calcium pyrovanadate [P21/c] was studied in r2SCAN+U, where its D_calc equals 3.01 g/cc and its E_hull (compound itself excluded from the hull) equals 24 meV/atom. Within AMSET without the carriers' screening of phonons (r2SCAN's bands fitted to HSE06's, with spin-orbit coupling), chalcopyrite CdSiSb2 (temperature: 600, bands: hse06, carriers: electrons, doping: 19) is found to have a polar optical phonon scattering rate of electrons in the pure crystal at 600 K of 8.5 per ps and a Seebeck coefficient calculated with AMSET at 600 K and an electron concentration of 10¹⁹ cm⁻³ of -169 μV/K. Within r2SCAN, SrN4 [I4/mmm] is found to have an E_form of -0.33 eV per atom. Within r2SCAN, V2CO [R-3m] is found to have a maximum atomic magnetic moment μ_max of 0.84 μ_B, a saturation magnetization of 0.00 T and a FM stabilisation energy against the most favourable competing order of -28 meV per magnetic atom. Within r2SCAN, CuPdO2 [Pmmm] is found to have an E_form of -0.67 eV per atom. Within r2SCAN, Ge17Se3 [Pmma] (temperature: 300) (remark: without scattering by electrons) is found to have a highest principal lattice thermal conductivity (LTC) at 300 K from an r2SCAN phonon BTE calculation of 12.63 W/m-K, a mean κ_lat at 300 K with no phonon–isotope scattering (r2SCAN phonon BTE) of 7.54 W/m-K, a BTE-calculated LTC along the a axis at 300 K using r2SCAN of 12.63 W/m-K, a lattice contribution to the thermal conductivity along b at 300 K (Boltzmann transport, r2SCAN meta-GGA) of 5.73 W/m-K and a lattice thermal conductivity along [001] at 300 K obtained by solving the BTE with r2SCAN force constants of 2.27 W/m-K. Within r2SCAN, the (310) face of TlBi [Pm-3m] (remark: perhaps lowered by a distortion) is found to have a specific surface energy of 0.12 J m-2. Within r2SCAN+rVV10, Cd2GaSbS2 [Cmc21] is found to have a D_calc of 5.11 g/cc, an E_hull (compound itself excluded from the hull) of 41 meV/atom and a cohesive energy of 2.99 eV per atom. Ti4GaC3 [P63/mmc] was studied in r2SCAN, where its total magnetic moment per atom equals 0.00 μ_B/atom. Within r2SCAN+rVV10, Au2Cd3 [P-3m1] is found to have an E_form of -0.20 eV per atom. LuHf3Be4Ge3Si [P-6m2] was studied in r2SCAN, where its 300 K resistivity of 8-nm-wide square nanowires calculated with the r²SCAN functional equals 36.3 μΩ-cm. Ag2CuO4 [Pc] was studied in r2SCAN+U, where its total magnetic moment per atom equals 0.00 μ_B/atom. LaGaAs2 [Cmc21] was studied in r2SCAN, where its bulk elastic modulus equals 57 GPa. Within r2SCAN+rVV10, ScAlSe3 [R3m] (temperature: 300) is found to have a lattice thermal conductivity along [001] at 300 K obtained by solving the BTE with r2SCAN force constants of 2.38 W/m-K. AcCdPO [P4/nmm] (temperature: 300, mass of: Ac, mass: 138.9) was studied in Boltzmann equation in r2SCAN, with Ac's mass set to 138.9, where its directionally averaged κL at 300 K from the r2SCAN phonon BTE with one element's mass altered equals 6.74 W/m-K, its lattice thermal conductivity along the most conductive direction at 300 K (BTE, r2SCAN, atomic mass of one element changed) equals 8.43 W/m-K, its r2SCAN BTE phonon thermal conductivity κph in the direction of poorest heat conduction at 300 K, with one element assigned a different mass equals 3.36 W/m-K, its ratio of κph along the most conductive direction to that along the least conductive at 300 K with one element assigned a different mass (Boltzmann transport, r²SCAN meta-GGA) equals 2.51, its r2SCAN BTE isotope-pure κph at T = 300 K, averaged over directions, with one element assigned a different mass equals 6.83 W/m-K and its average frequency-normalised phonon broadening at 300 K from Boltzmann transport in r2SCAN with a modified mass for one element equals 1.76 %. Within r2SCAN+rVV10, the (101) surface of (SF3)(BF4) [I-42m] is found to have a specific surface energy of 0.06 J m-2.